## scandium indium sulfide (ScInS2) [P63/mmc], (11-20) face, film thickness 5.5 Å
HSEsol results
remark: doubtful: it includes the strain energy of another functional's geometry
surface energy per unit area: 0.7 J/m2

## (010) ordered Hg0.75Zn0.25S surface [Cm], film thickness 10.1 Å
DFT (r2SCAN) results
surface energy per unit area: 0.3 J/m2

## strontium chromium manganese fluoride (SrCrMn2F8) [Cmmm], (100) face, film thickness 3.5 Å
MACE-MPA-0 (machine-learned potential) results
remark: not the ground state
surface energy per unit area: 0.5 J/m2

## Co4ZnGa3 [R-3m], (10-10) surface, 5.8 Å film
hybrid DFT (HSE06) results
remark: doubtful: it includes the strain energy of another functional's geometry
surface energy per unit area: 1.0 J/m2

## La2Ni3Si2 [C2/m], (001) surface, 17.8 Å film
HSE12 results
remark: doubtful: it includes the strain energy of another functional's geometry
surface energy per unit area: 1.3 J/m2

## (11-20) Ca2NH surface [R-3m], film thickness 7.1 Å
DFT (r2SCAN) results
surface energy per unit area: 1.2 J/m2

## titanium tin nitride (Ti2SnN) [P63/mmc], (11-20) face, film thickness 6.3 Å
hybrid DFT (HSE06) results
remark: doubtful: it includes the strain energy of another functional's geometry
surface energy per unit area: 1.6 J/m2

## (100) intermetallic Ti2Pd2In surface [P4/mbm], film thickness 11.0 Å
PET-MAD-S 1.6 (machine-learned potential) results
surface energy per unit area: 1.8 J/m2

## vanadium palladium carbide (V2Pd2C) [R-3m], (10-11) face, film thickness 4.9 Å
DFT (r2SCAN) results
surface energy per unit area: 2.0 J/m2

## Ga [Cmcm], (010) surface, 8.0 Å film
MACE-MPA-0 (machine-learned potential) results
surface energy per unit area: 0.5 J/m2
measured: Ga (Cmce): mean surface energy = 0.767 J/m² (283 to 293 K)

## (100) intermetallic Nb2In5 surface [P4/mbm], film thickness 5.0 Å
rev-vdW-DF2 results
remark: doubtful: it includes the strain energy of another functional's geometry
surface energy per unit area: 1.2 J/m2

## Pb3SeTe2 [Immm], (001) surface, 20.1 Å film
SevenNet-0 (machine-learned potential) results
surface energy per unit area: 0.2 J/m2

## rhodium boride (Rh2B) [Pnma], (010) face, film thickness 3.8 Å
DFT-PBEsol results
surface energy per unit area: 2.1 J/m2

## (001) Ag2Te2Se surface [C2/m], film thickness 17.1 Å
DFT-PBEsol results
surface energy per unit area: 0.5 J/m2

## beryllium zinc selenide (Be2ZnSe3) [Cc], (010) face, film thickness 5.6 Å
DFT-PBEsol results
surface energy per unit area: 0.6 J/m2

## (11-20) intermetallic Ti2AgCu3 surface [P3m1], film thickness 6.7 Å
hybrid DFT (HSE06) results
remark: doubtful: it includes the strain energy of another functional's geometry
surface energy per unit area: 1.3 J/m2

## YbFe4Ge2 [P42/mnm], (100) surface, 3.5 Å film
rMS-RPBEl results
remark: doubtful: it includes the strain energy of another functional's geometry
surface energy per unit area: 1.5 J/m2

## (11-20) Hf2CSb surface [P63/mmc], film thickness 5.1 Å
r²SCAN+SOC results
remark: doubtful: it includes the strain energy of another functional's geometry
surface energy per unit area: 1.8 J/m2

## (110) intermetallic Mg3Ir2Ag surface [P4/mmm], film thickness 11.2 Å
DFT-PBEsol results
surface energy per unit area: 1.6 J/m2

## lithium aluminum selenide (LiAlSe2) [I-42d], (110) face, film thickness 10.3 Å
DFT (LDA) results
surface energy per unit area: 0.6 J/m2

## (11-20) ZrHf3C2N2 surface [R3m], film thickness 6.5 Å
PET-OMAD-S (machine-learned potential) results
surface energy per unit area: 3.2 J/m2

## (10-10) intermetallic CuIn surface [P6/mmm], film thickness 15.3 Å
DFT (r2SCAN) results
surface energy per unit area: 1.0 J/m2

## MgPdF6 [R-3], (10-10) surface, 5.8 Å film
r²SCAN+D3(BJ)-ATM results
surface energy per unit area: 1.2 J/m2

## (100) intermetallic Ir3Co surface [I4/mmm], film thickness 5.6 Å
hybrid DFT (HSE06) results
remark: doubtful: it includes the strain energy of another functional's geometry
surface energy per unit area: 3.0 J/m2